We ran PBE0-D3(BJ)/SMD//B3LYP-D4 on the aqueous SiH2(GeH3)-GeH3 + NH2O⁻ reaction (Si–Ge cleavage, SiGe cluster model) (3 further explicit waters, etchant at 1 mol/L, associative path) (remark: this method missed its lab check; ωB97M-V's barriers for Ge and SiGe are far above those from measured etch rates) and found that its Gibbs energy barrier at 25 °C (largest rise from the reactants or any minimum reached first) is 45.3 kJ/mol and its log10 of the Eyring rate per bond in s⁻¹ (25 °C, 1 mol/L of etchant) is 4.9.
When a C atom (in C6H17N3Zr; bonded to 3 H and N; one of 5 alike) of the adsorbed product of the step O-Zr(NMe2)3* + H → O-Zr(NMe2)2(NMeCH2)* + H2 (earlier: Zr(NMe2)4 binds at O-H and loses NMe2 as HNMe2) on α-cristobalite SiO2(101) surface with 4.9 single silanol groups per nm² (coverage 0.61 per nm²) is calculated with HSE06 ΔSCF on r²SCAN+rVV10 geometries (remark: its lab check passed, but had no case like this; the product may have lower forms), the core-level C 1s binding energy (from the vacuum level of the adsorbate-free surface, calibrated to one measured line) is 290.78 eV.
When the etch step (*GeH)(*Si)2Si(OH) + HF(g) + H2O(g) → (*Si)2SiF(OH) + *GeH2 + H2O(g) (HF breaking the Si-Ge dimer bond, with H2O as the proton's relay) on (100)-oriented Si0.5Ge0.5 with every surface dimer passivated as Si–OH and Ge–H, on alternate sides of the dimer row (at the Si that starts bonded to O at 1.66, Si at 2.35, Si at 2.36 and Ge at 2.47 Å, whose 2.47 Å bond breaks, 1.22 nm² cell) is calculated with HSE06-D3(BJ)//r²SCAN+rVV10 (remark: r2SCAN+rVV10 missed its lab check on barriers; one random arrangement of the alloy), the activation barrier (from the adsorbed state) is 0.92 eV, the transition-state energy (relative to the separated reactants) is -0.27 eV, the reverse barrier (from the adsorbed products) is 1.41 eV and the overall barrier (largest rise from any state to a later one, desorption included) is 0.92 eV.
We ran r²SCAN on tin at a Σ7 (321)[-111] symmetrical tilt grain boundary in face-centered cubic rhodium (substituting for Rh, 3.7 solute atoms per nm²) and found that its shortest Sn-Rh distance is 2.55 Å, its Bader charge of the Sn solute is 0.86 e and its expansion normal to the boundary, relative to the clean one is 0.20 Å.
When Pt on Mg's site in MgO [Fm-3m] (charge -1, spin 1/2, about D4h symmetry, nucleus: O with 5 Mg at 1.99 to 2.13 Å and 1 Pt at 2.25 Å, 2.25 Å from the atom with the most spin, mean of 4 alike) is calculated with HSE06, the isotropic ¹⁷O hyperfine coupling a is -63.0 MHz, the axial ¹⁷O hyperfine coupling b (A∥ = a + 2b) is -11.7 MHz, the quadrupole coupling eQVzz/h of ¹⁷O is -2.43 MHz, the field-gradient asymmetry η is 0.03, the net spin on the atom (in its Voronoi cell) is 0.070 electrons and the net s spin on the atom (in its PAW sphere) is 0.007 electrons.
We ran HISS on an interstitial C atom near the interface of a Si4O5N2 layer on Si(001) (0.7 Å into the Si from interface 2, bonded to 1 H + 3 Si at charge +2, bonded to 3 Si at charge -2, Fermi level at the VBM of Si, against graphite) (remark: one site in one model; the defect moves or rebonds away from this site; not checked against measurements) and found that its formation energy (charge +2) is 1.50 eV and its formation energy (charge +1) is 1.81 eV.
We ran HSE06 ΔSCF on r²SCAN geometries on an In atom (neighbours O at 2.10, 2.19, 2.20 and 2.39 Å; H at 1.75 Å; nearest metal In at 3.41 Å; 1.75 Å from the defect) at an O vacancy with one H 2.8 Å away (charge -1; as H on metal; the missing O was bonded to 4 In; the metals nearest to the vacant site are In at 1.8 Å, In at 2.1 Å, In at 2.1 Å, In at 2.6 Å and In at 3.7 Å) in non-crystalline In2O3 (remark: not checked against measurements; a learned potential made the glass; it may ionize in a larger cell; metals trap two of the electrons, and in HSE06 such forms are almost never as stable as charge +1; without the cell's charged background, about 0.2 eV higher per unit of positive charge) and found that its core-level In 3d binding-energy shift (relative to its element's mean in the defect-free film) is -0.13 eV.
When the ligand transfer F* + MoO2Cl2 → Cl* + MoO2FCl, which hands Cl to a top La atom (originally bonded to 9 F) on LaF3(0001) slab (1.33 nm² cell) is calculated with rev-vdW-DF2//r²SCAN+rVV10 (remark: r2SCAN+rVV10 missed its lab check on barriers; a higher saddle may lie on the way; a lower path may exist; other bonds change too), the reverse barrier (from the adsorbed products) is 0.24 eV.
We ran r²SCAN on an In atom (bonded to 6 O; to 5 O without the defect; 2.61 Å from the defect) at interstitial H (charge +1; as a hydroxyl; nearest metals In at 2.6 Å, In at 2.7 Å, In at 3.0 Å, In at 3.1 Å and In at 3.1 Å) in amorphous In-Zn-O with In:Zn = 2:1 (remark: not checked against measurements; a learned potential made the glass; includes a lasting rearrangement of the glass; without the cell's charged background, about 0.2 eV higher per unit of positive charge; with the core hole its sign may differ) and found that its initial-state In 1s binding-energy shift (relative to its element's mean in the defect-free film) is 0.20 eV and its initial-state In 1s binding-energy shift (relative to the same atom without the defect) is -0.25 eV.
We ran r²SCAN+rVV10 on the reaction HF(g) → HF(surface, split or whole) on 4H-SiC(0001) with one H on each top Si atom, after adsorbing 6.1 HF per nm² (0.98 nm² cell) (remark: this method missed its lab check on metals; a rebuilt layer, which a real surface needn't reach; on the hexagonally stacked one of this polytype's two terraces) and found that its mean reaction energy (from zero up to this coverage) is -1.10 eV and its mean reaction energy (from 4.1 per nm² up to this coverage) is -1.11 eV.
When a Ti atom (bonded to 1 C at 2.09 Å and 5 N at 2.10 to 2.17 Å; bonded to the added C; 2.3 Å into the electrode from the electrode's outer plane that the polarization points towards) at C on N's site (1.1 Å into the electrode from the electrode's outer plane that the polarization points towards) in a stack of orthorhombic Hf0.5Zr0.5O2 between TiN(111) electrodes with 5.6 more O per nm² is calculated with PBEsol ΔSCF on r²SCAN geometries (remark: atoms' shifts narrowly missed their lab check; one small model of the interface; the oxide has a head-to-head domain wall), the core-level Ti 2p3/2 binding energy (from the Fermi level, calibrated to one measured line) is 455.50 eV, the core-level Ti 2p binding-energy shift (relative to the mean line inside the electrode without the defect) is -0.09 eV, the initial-state part of the Ti 2p shift (relative to the mean line inside the electrode without the defect) is -0.19 eV and the final-state (screening) part of the Ti 2p shift (relative to the mean line inside the electrode without the defect) is 0.10 eV.
We ran harmonic transition-state theory on rev-vdW-DF2 on the reaction SiHBr2* → SiBr2* + H* on Si-terminated Mo5Si3(110) (remark: this method missed its lab check on barriers) and found that its log10 of the forward rate constant in s⁻¹ (200 °C) is 6.2, its log10 of the forward rate constant in s⁻¹ (300 °C) is 7.5, its log10 of the forward rate constant in s⁻¹ (400 °C) is 8.4 and its log10 of the backward rate constant in s⁻¹ (300 °C, per site at unit coverages) is 5.9.
We ran ωB97M-V/C-PCM//B3LYP-D4 on the process HF + SiF3(CF3) → CHF3 + SiF4 in the aqueous phase (undissociated molecules at 1 mol/L in pure water, no explicit solvent) (remark: checked against only a few measurements) and found that its Gibbs energy of reaction at 25 °C is -180.6 kJ/mol.
When an O atom (bonded to 3 In at 2.04 to 2.07 Å) in amorphous In-Ga-Zn-O (In:Ga:Zn = 2:1:2) (defect-free, quenched sample 5) is calculated with HSE06 on r²SCAN geometries (remark: such values missed their lab check; a learned potential made the glass), the quadrupole coupling C_Q of ¹⁷O is 4.78 MHz.
When O_i in amorphous InGaZnO4 with a low mass density of 5.53 g/cm³ (at a site where it rests at charge 0 as a peroxide ion, with O bonded to Zn at 2.00 Å, In at 2.16 Å, and O bonded to Zn at 2.06 Å, Zn at 2.11 Å, In at 2.28 Å) is calculated with HISS (remark: a learned potential made the glass; not checked against measurements, and a related check on crystals missed; one site in one model; includes a lasting rearrangement of the glass), the transition level below conduction band (0/-2) is 1.23 eV and the transition level above valence band (0/-2) is 2.21 eV.
We ran PBE0-D3(BJ)//ωB97X-D3(BJ) on the gas-phase dissociative electron attachment e⁻ + AsMe2(NEtMe) → AsMe(NEtMe) + CH3⁻ (remark: not checked against measurements) and found that its thermochemical threshold energy at 0 K is 2.60 eV.